Computed values

Q: What does MACE-MPA-0 (machine-learned potential) give for MnRuBiP3 in #6?
A: The Voigt–Reuss–Hill shear modulus is 49.07 GPa, the Hill Young's modulus E_H is 123.8 GPa, the highest zone-center phonon frequency of the computed cell is 351.5 cm-1, the energy of mixing ΔE_mix (reference states: MnRuP4 and MnRuBi4, both in space group P2/m) is 146.9 meV atom⁻¹, the Poisson's ratio (Voigt–Reuss–Hill average) is 0.261 and the longitudinal sound velocity v_l (polycrystalline) is 4.447 km/s.

Task: estimate the MACE-MPA-0 (machine-learned potential) result for Co3NiCu2 in #6.
Answer: Voigt–Reuss–Hill shear modulus 85.82 GPa, Hill Young's modulus E_H 221.0 GPa, Poisson's ratio (Voigt–Reuss–Hill average) 0.287, longitudinal sound velocity v_l (polycrystalline) 5.685 km/s, speed of sound (shear waves, polycrystal) 3.105 km/s and θ_D from the mean sound velocity 459.8 K

Task: estimate the SevenNet-l3i5 (machine-learned potential) result for W2GeSi3 in Immm.
Answer: Voigt–Reuss–Hill shear modulus 95.48 GPa, Hill Young's modulus E_H 250.3 GPa, Poisson's ratio (Voigt–Reuss–Hill average) 0.311, longitudinal sound velocity v_l (polycrystalline) 5.816 km/s, speed of sound (shear waves, polycrystal) 3.049 km/s and θ_D from the mean sound velocity 419.9 K

Task: estimate the r2SCAN result for Ni2In3Sn in Pn-3m.
Answer: Voigt–Reuss–Hill shear modulus 43.99 GPa, Hill Young's modulus E_H 114.2 GPa, Poisson's ratio (Voigt–Reuss–Hill average) 0.298, longitudinal sound velocity v_l (polycrystalline) 4.310 km/s, speed of sound (shear waves, polycrystal) 2.314 km/s and θ_D from the mean sound velocity 285.5 K